DFT results

crystal; case; method; remark; min. O-Mo bond distance [Å]; longest O–Mo bond length [Å]; oxygen–silicon bond distance to the adsorbate [Å]
Mo(110) surface with a 1/2 ML (2×1) oxygen overlayer in threefold sites; "surface O atom (bonded to 3 Mo, and to Si of the adsorbate; 0.2 Å above the adsorbate-free surface's top heavy atom) beside the adsorbed product of the step SiH3(NiPr2) → SiH3* + NiPr2*, 0.89 nm⁻² coverage"; r²SCAN+rVV10; the product may have lower forms; 2.13; 2.25; 1.67